transition-state theory on r2SCAN+rVV10 run on amorphous Si4O5N2, one Cl2 molecule (remark: not checked against measurements; a learned potential made the glass; for the intact gas, which may also react with the glass; uncertain by an order of magnitude or more; a real film may be far more permeable) finished: log10 of the permeability in mol/(m s Pa) (dilute gas, 25 °C, median over 5 cells) = -62.2, log10 of the permeability in mol/(m s Pa) (dilute gas, 200 °C, median over 5 cells) = -45.3, log10 of the permeability in mol/(m s Pa) (dilute gas, 400 °C, median over 5 cells) = -36.7, log10 of the permeability in mol/(m s Pa) (dilute gas, 900 °C, median over 5 cells) = -27.9
transition-state theory on r2SCAN+rVV10 run on amorphous SiO₂ with one OH group per six Si atoms (Si₃₆O₇₅H₆ model), one Kr atom, at one cell's bottleneck, centred 0.87 Å from the nearest atom of the undisturbed glass, closest contact Kr to H 2.74 Å (remark: not checked against measurements; the glass is a bond-switching model; may hold only below about 10^5 Pa; uncertain by an order of magnitude or more; a real film may be far more permeable) finished: log10 of the permeability in mol/(m s Pa) (that cell's, dilute gas, 25 °C) = -30.7
transition-state theory on PBE0-D3(BJ) on r2SCAN+rVV10 geometries run on a-SiCN:H with 39 at.% H (modeled as Si₃₆N₂₂C₂₈H₅₄), one CO2 molecule (remark: not checked against measurements; the glass is a bond-switching model; for the intact gas, which may also react with the glass; uncertain by an order of magnitude or more; a real film may be far more permeable; in some cells the top is approximate, as no saddle converged) finished: log10 of the permeability in mol/(m s Pa) (dilute gas, 200 °C, median over 5 cells) = -18.2, log10 of the permeability in mol/(m s Pa) (dilute gas, 400 °C, median over 5 cells) = -17.2
transition-state theory on PBE0-D3(BJ) on r2SCAN+rVV10 geometries run on SiO₂ (amorphous, densified), one CO2 molecule (remark: not checked against measurements; the glass is a bond-switching model; uncertain by an order of magnitude or more; a real film may be far more permeable; in some cells a lower path may be missing) finished: log10 of the permeability in mol/(m s Pa) (dilute gas, 25 °C, median over 5 cells) = -54.5, log10 of the permeability in mol/(m s Pa) (dilute gas, 200 °C, median over 5 cells) = -40.3, log10 of the permeability in mol/(m s Pa) (dilute gas, 400 °C, median over 5 cells) = -33.1, log10 of the permeability in mol/(m s Pa) (dilute gas, 900 °C, median over 5 cells) = -25.7
transition-state theory on PBE0-D3(BJ) on r2SCAN+rVV10 geometries run on hydrogenated amorphous silicon carbide (SiC:H) with 42% H (modelled as Si40C44H60), one HCl molecule (remark: not checked against measurements; the glass is a bond-switching model; for the intact gas, which may also react with the glass; uncertain by an order of magnitude or more; a real film may be far more permeable; in some cells a lower path may be missing, or the gas reacts beyond the saddle) finished: log10 of the permeability in mol/(m s Pa) (dilute gas, 25 °C, median over 5 cells) = -50.2, log10 of the permeability in mol/(m s Pa) (dilute gas, 200 °C, median over 5 cells) = -37.5, log10 of the permeability in mol/(m s Pa) (dilute gas, 400 °C, median over 5 cells) = -31.0
transition-state theory on r2SCAN+rVV10 run on a-HfO₂, one He atom, at one cell's bottleneck, in a ring of 5 Hf and 5 O atoms, centred 0.93 Å from the nearest atom of the undisturbed glass, closest contact He to Hf 1.95 Å (remark: not checked against measurements; a learned potential made the glass; bonds of the glass change; uncertain by an order of magnitude or more; a real film may be far more permeable) finished: log10 of the permeability in mol/(m s Pa) (that cell's, dilute gas, 25 °C) = -35.5, log10 of the permeability in mol/(m s Pa) (that cell's, dilute gas, 200 °C) = -27.3, log10 of the permeability in mol/(m s Pa) (that cell's, dilute gas, 400 °C) = -23.1
transition-state theory on r2SCAN+rVV10 run on amorphous SiOCN (hydrogen content 11 at.%, cell composition Si₄₀O₄₀N₁₈C₁₀H₁₄), one CH4 molecule (remark: not checked against measurements; the glass is a bond-switching model; uncertain by an order of magnitude or more; a real film may be far more permeable) finished: log10 of the permeability in mol/(m s Pa) (dilute gas, 200 °C, median over 5 cells) = -29.7, log10 of the permeability in mol/(m s Pa) (dilute gas, 400 °C, median over 5 cells) = -25.3
transition-state theory on r2SCAN+rVV10 run on amorphous organosilicate dielectric (SiCOH) with a CH₂ bridge fraction of 0.25 (model composition Si₃₂C₁₆O₄₈H₃₂), one Xe atom, at one cell's bottleneck, in a ring of 12 Si, 3 C and 9 O atoms, centred 1.57 Å from the nearest atom of the undisturbed glass, closest contact Xe to H 2.62 Å (remark: not checked against measurements; the glass is a bond-switching model; may hold only below about 10^4 Pa; uncertain by an order of magnitude or more; a real film may be far more permeable) finished: log10 of the permeability in mol/(m s Pa) (that cell's, dilute gas, 25 °C) = -29.0
transition-state theory on r2SCAN+rVV10 run on borophosphosilicate glass with a 3:2:14 molar ratio of boron to phosphorus to silicon (model composition Si₂₈B₆P₄O₇₅), one HCl molecule, at one cell's bottleneck, centred 1.49 Å from the nearest atom of the undisturbed glass, closest contact H to O 1.97 Å (remark: not checked against measurements; the glass is a bond-switching model; may hold only below about 10^4 Pa; for the intact gas, which may also react with the glass; the gas reacts beyond the saddle; uncertain by an order of magnitude or more; a real film may be far more permeable) finished: log10 of the permeability in mol/(m s Pa) (that cell's, dilute gas, 25 °C) = -45.9
transition-state theory on r2SCAN+rVV10 run on a-HfAl₂O₅, one He atom, at one cell's bottleneck, in a ring of 4 Al, 2 Hf and 6 O atoms, centred 1.83 Å from the nearest atom of the undisturbed glass, closest contact He to O 2.07 Å (remark: not checked against measurements; a learned potential made the glass; uncertain by an order of magnitude or more; a real film may be far more permeable) finished: log10 of the permeability in mol/(m s Pa) (that cell's, dilute gas, 25 °C) = -34.9, log10 of the permeability in mol/(m s Pa) (that cell's, dilute gas, 200 °C) = -27.0, log10 of the permeability in mol/(m s Pa) (that cell's, dilute gas, 400 °C) = -23.0
transition-state theory on rev-vdW-DF2 on r2SCAN+rVV10 geometries run on amorphous hydrogenated carbon (a-C:H) containing 36 at.% hydrogen (C₉₆H₅₄ model), one HCl molecule (remark: not checked against measurements; the glass is a bond-switching model; for the intact gas, which may also react with the glass; uncertain by an order of magnitude or more; a real film may be far more permeable; in some cells a lower path may be missing) finished: log10 of the permeability in mol/(m s Pa) (dilute gas, 200 °C, median over 5 cells) = -39.5, log10 of the permeability in mol/(m s Pa) (dilute gas, 400 °C, median over 5 cells) = -32.2
transition-state theory on r2SCAN+rVV10 run on a-Ta₂O₅, one H2O molecule (remark: not checked against measurements; a learned potential made the glass; for the intact gas, which may also react with the glass; uncertain by an order of magnitude or more; a real film may be far more permeable; in some cells a lower path may be missing, or the top is approximate, as no saddle converged, or the gas reacts beyond the saddle, or one of the path's saddles is unconfirmed, so the barrier may be too low) finished: log10 of the permeability in mol/(m s Pa) (dilute gas, 200 °C, median over 5 cells) = -26.4, log10 of the permeability in mol/(m s Pa) (dilute gas, 400 °C, median over 5 cells) = -23.1